Simulation summary

Crystal  Space group  System  Theory  Relative coherence contribution to the lattice thermal conductivity at room temperature (BTE, machine-learned potential) [%]  Γ_4ph/Γ_total of heat-carrying modes (300 K, BTE, ML potential) [%]  Phonon mean-free-path at a normalised accumulated thermal conductivity of 0.5 at room temperature (Peierls–Boltzmann equation, ML interatomic potential) [nm]  a-axis lattice thermal conductivity at room temperature (BTE, machine-learned potential) [W/(m·K)]  κL along b at room temperature (BTE, MLIP) [W/(m·K)]  κL along c at room temperature (MLIP-BTE) [W/(m·K)]
In5NaTe8  I-4m2  temperature: 300  Boltzmann equation in PET-MAD, on a structure that the potential relaxed and DFT didn't  8.40  21.3  11.6  0.95  0.95  0.60
GeOsS  P2_1/c  temperature: 300, grain: 20  Boltzmann equation in PET-MAD, on a structure that the potential relaxed and DFT didn't  0.58  2.5  102.0  17.71  23.98  17.84